DFT results

| Compound | Space group | Case | Functional | Remark | Result |
|---|---|---|---|---|---|
| one substitutional Ir in the first layer of Co(0001) in its ferromagnetic state | - | - | rev-vdW-DF2 | - | height of Ir relative to the top atomic plane of the clean surface 0.10 Å; off-centre displacement of the iridium atom 0.10 Å; shortest Ir–Co distance 2.51 Å; Bader charge on Ir -0.60 e; net change in the slab magnetic moment -0.8 μ_B; maximum host-atom displacement 0.04 Å |
| GaN | - | hydrogen–aluminum complex (H_i–Al_Ga), net spin 1 μB at charge 0 and 0 μB at charge -1 | HISS | one charge is never the lowest (negative U); the pair isn't bound at some charges; such barriers missed their lab check, and real ones can be far lower | ΔE_b for electron capture, q = 0 (classical, from potential energy curves along the configuration coordinate) 0.05 eV; Marcus barrier for electron capture in charge state 0 0.08 eV; classical h⁺ capture barrier (CCD curve crossing, q_initial = -1) 0.57 eV; E_b (Marcus), hole capture, q = -1 0.24 eV |
| monoclinic HfO2 | P21/c | Ba on Hf's site next to interstitial H, net spin 1 μB at charge -2 and 0 μB at charge -3 | HISS | one charge is never the lowest (negative U); one vibration describes it poorly; such barriers missed their lab check, and real ones can be far lower | ΔE_b for electron capture, q = -2 (classical, from potential energy curves along the configuration coordinate) 0.27 eV; Marcus barrier for electron capture in charge state -2 0.29 eV |
| Pd at the Mo(001)/TiN(001) coincidence interface | - | substituting for Mo 1.2 Å from the interface plane, one solute atom per 0.79 nm², matched at 8:9 surface cells, rotated by 45°, TiN strained by -0.7% and -0.7% | DFT (r2SCAN) | not checked against measurements; an idealized interface, with no sites tried inside the TiN | E_seg vs. substitutional solute in bulk Mo (E_seg < 0: segregation favored) -1.03 eV |
| α-Al2O3 | R-3c, rhombohedral | silicon–magnesium complex (Si_Al–Mg_Al), charge -1, spin 1/2, about C1 symmetry, nucleus: O with 3 Al at 1.80 to 1.92 Å, 2.34 Å from the atom with the most spin | hybrid DFT (HSE06) | this charge is never the stable one | integrated p spin density inside the atomic PAW sphere 0.055 electrons |
| initially bare Al(100), after adsorbing 0.8 I per nm² | - | 1.27 nm² cell | r²SCAN+rVV10 | - | number of broken back bonds per cell 0 |
| amorphous In-Zn-O with In:Zn = 2:1 | - | O atom (neighbours In at 2.09 Å (which has 4 O), In at 2.17 Å (6 O), In at 2.24 Å (6 O), In at 2.31 Å (6 O)), defect-free, quenched sample 1, 1 eV broadening, energy scale calibrated to ZnO's measured peak | r²SCAN with half a core hole | such values missed their lab check; a learned potential made the glass | photon energy at which the O K-edge absorption cross section first reaches 0.25 Mb 531.35 eV; E_centroid (O K-edge XAS, 528–548 eV) 538.29 eV; O K-edge XANES peak energy (peak 1 of 2) 533.4 eV; energy of the 2nd of 2 peaks in the O K-edge XANES 538.7 eV |
| the reaction CCOH* → CCO* + H* on Ir(100) | - | - | RPBE//rev-vdW-DF2 | - | activation energy (E_a) relative to the adsorbed reactant state 1.19 eV |